Computed values

formula, space group, observed, method, remark, formation energy [eV per atom]
orthorhombic AgScSrTe3, No. 63, -, AM05, -, -1.07
stibnite-type Bi2S3, -, formation enthalpy = -34.2 kcal/mol (298 K), rev-vdW-DF2, -, -0.49
cubic BCo6Ti2, No. 225, -, r2SCAN, doubtful, -0.30
orthorhombic Mg5Ta3Zr, No. 44, -, r2SCAN, -, 0.14
orthorhombic AlTi, No. 51, AlTi (P4/mmm): formation enthalpy = -72.4 kJ/mol (from fcc Al and alpha-Ti), HSE06, doubtful: it includes the strain energy of another functional's geometry, -0.33
monoclinic HfO12Pd4Ti, No. 12, -, r2SCAN, -, -1.48
SrAu2Zn2, I4/mmm, -, r2SCAN+D3(BJ), -, -0.53
GdCoBC, Cc, -, r2SCAN, doubtful, -0.38
orthorhombic MoRu12V3, No. 44, -, HSE06, doubtful: it includes the strain energy of another functional's geometry, -0.12
rhombohedral BiLiSn3Te5, No. 160, -, PET-OMAD-S (machine-learned potential), -, -0.38
orthorhombic CaCu2O4, No. 53, -, r2SCAN, -, -1.46
triclinic Cu4Ge2S5Se, No. 1, -, TM, doubtful: it includes the strain energy of another functional's geometry, -0.27
tetragonal CuSr2, No. 140, -, PET-OMat-S (machine-learned potential), -, 0.00
orthorhombic GeOSr3, No. 74, -, r2SCAN, -, -1.61
orthorhombic Co6HfSi6TiZr, No. 42, -, r2SCAN+rVV10, -, -0.68
Sn2PtS6, C2/m, -, mBEEF, doubtful: it includes the strain energy of another functional's geometry, -0.42
Ti2TaCo3, P4/mmm, -, HSE06, doubtful: it includes the strain energy of another functional's geometry, -0.02
tetragonal Ag2AlBSe4, No. 82, -, mBEEF, doubtful: it includes the strain energy of another functional's geometry, -0.39
triclinic Fe4Ni7Pd, No. 2, -, PET-OMat-S (machine-learned potential), -, -0.03
MnIrCl6, C2, -, r2SCAN+rVV10, -, -1.07
tetragonal ordered SrS0.2Se0.8, No. 139, -, r2SCAN, -, -2.40
tetragonal AuNi2Zn, No. 119, -, BLYP, doubtful: it includes the strain energy of another functional's geometry, 0.01
orthorhombic Pt3Sc2Ti3Y, No. 38, -, rVV10+SOC, -, -0.80
CaIrO3, Pnma, -, r2SCAN, -, -1.85
Cs4Rb4TeSe3, I4mm, -, SevenNet-0 (machine-learned potential), -, -1.07
orthorhombic CdCs4F8Fe, No. 65, -, SCAN, doubtful: it includes the strain energy of another functional's geometry, -2.76
orthorhombic GeSi2Ti2V, No. 65, -, r2SCAN, -, -0.42
V2WSiGe5, P1, -, PBEsol, -, -0.22
tetragonal B4Fe10GaGe, No. 97, -, r2SCAN, -, -0.16
orthorhombic CuPd3Ta6, No. 38, -, PET-MAD-S 1.6 (machine-learned potential), -, -0.21
Cs2PbSnGeTe4, Cm, -, r2SCAN, -, -0.66
orthorhombic ClCs2CuI5Mn, No. 42, -, r2SCAN+rVV10, doubtful, -1.33